Computed values

- sperrylite (PtAs2): DFT (PBEsol) density 10.71 g/cm3, mean NN distance 2.448 Å, length of lattice vector a 5.980 Å, avg. NN distance at the As site (4 neighbors) 2.477 Å [experiment: density 10.5 g/cm³ (sperrylite, mineral, specific gravity), a = 5.96 Å (C2)]
- HfZr2TiN4 [Cmmm]: r2SCAN meta-GGA electronic DOS in a window of about ±0.4 eV centered on the Fermi energy 0.365 states/eV per atom
- Pb5SnS4Se2 [P1], +1% isotropic strain within the (001) plane: DFT (PBEsol) (remark: doubtful: the k-mesh, or the interpolation on it, may be too coarse) shortest Se–neighbor distance in the first coordination shell 2.989 Å, longest Se bond length in the first coordination shell 3.116 Å
- Cd2TiSnO6 [R3], -1% biaxial strain in the (0001) plane: r2SCAN meta-GGA me* 0.36 m_e
- ScAlN2 [R-3m]: vdW-DF-cx (remark: without LO-TO splitting) top zone-centre optical mode 681 1/cm
- CSi3 [P3m1]: DFT (PBE) electronic DOS in a window of about ±0.2 eV centered on the Fermi energy 0.245 states/eV per atom, average electron speed at the Fermi level 5.575 10⁵ m/s
- Lu3CoO6 [Cmc21]: r2SCAN meta-GGA magnetic moment 0.40 μB/atom
- KMgBi [P4/nmm]: PW91 bulk modulus B0 21 GPa
- Hf4TiCN4 [R3m], -3% isotropic strain within the (0001) plane: DFT (PBEsol) electronic DOS in a window of about ±0.2 eV centered on the Fermi energy 0.291 states/eV per atom, strain energy Es 33.83 meV per atom, mean in-plane stress σ∥ (positive = tensile) -16.76 GPa
- AlBAs2 [Pmma]: PW91 (remark: doubtful) electronic DOS in a window of about ±0.2 eV centered on the Fermi energy 0.045 states/eV per atom
- BaPbSO6 [F-43m]: r2SCAN meta-GGA minimum optical phonon frequency ω_min at the Γ point (imaginary modes negative) -32.02 1/cm
- ilmenite CoMnO3, +1.6% (0001) biaxial strain, out-of-plane dimension fixed: DFT (PBEsol) (remark: not the ground state) magnetic moment 1.19 μB/atom [experiment: unstrained CoMnO3 (ilmenite, R-3): saturation moment per atom 0.14 μB (approximate, per formula unit)]
- B2 CsBr: MS2 volume 40.5 Å³/atom
- RuCo3Si4 [R3], +3% shear, axes [0001] and [1-100]: DFT (PBEsol) electronic DOS in a window of about ±0.2 eV centered on the Fermi energy 0.602 states/eV per atom, spin polarization near the Fermi level -35.12 %, max. atomic spin moment ms 0.247 Bohr magnetons, strain energy Es 3.481 meV per atom, shear stress τ 3.323 GPa
- Se3Cl2 [P21/c], +2.4% uniaxial strain along [100], other dimensions held: r²SCAN+D3(BJ) me* 0.99 m_e
- nordenskiöldine (CaB2SnO6): rSCAN calculated minimum direct band gap 5.088 eV